Computed values

Li2 Mg1 S2 Se2 Zr1 (P2/m) by DFT-LDA => calculated band gap 0.49 eV
Co1 Mg4 (001) surface (C2/c), 3.9 Å slab by DFT-LDA => calculated band gap 0.00 eV
Ag4AlGaB2S8 (C2) by PBEsol+D3(BJ) => calculated band gap 1.87 eV
Mn3 Ni1 Sn8 (P422) by BEEF-vdW (remark: not the ground state) => calculated band gap 0.00 eV
Sn5GeSe12 (C2) by GGA-PBEsol => calculated band gap 1.26 eV
Cd2 Hg2 S1 Te3 (R3m) by GGA-PBEsol => calculated band gap 0.00 eV
F1 Ni1 O2 (110) surface (C222_1), 4.0 Å slab by r²SCAN+SOC => calculated band gap 0.00 eV
La2 Mg1 Y1 (100) surface (I-4m2), 7.4 Å slab by HSE => calculated band gap 0.00 eV
Br4 Cs1 Ga1 (Pnma) by r²SCAN+D3(BJ)-ATM => calculated band gap 4.02 eV
Ti3IrCo2 (P4/mmm), (101) surface, 8.4 Å film by PBEsol+DMFT => calculated band gap 0.00 eV
Sn2 Te5 (010) surface (C2/m), 6.4 Å slab by HSE => calculated band gap 0.27 eV
Ag1 Sc1 Se2 (100) surface (P2_12_12_1), 7.9 Å slab by r²SCAN => calculated band gap 1.88 eV
As1 Ca1 Li4 P1 (P2/m) by CAM-B3LYP => calculated band gap 4.35 eV
Ba2 In2 P4 Sr1 (C2/m) by r²SCAN0 => calculated band gap 1.95 eV
Hf1 Sc5 Zn6 (010) surface (Cmmm), 14.0 Å slab by HSE => calculated band gap 0.00 eV
Ge2 Ir1 Mn2 Sc3 Sn1 (Amm2) by vdW-DF-cx => calculated band gap 0.00 eV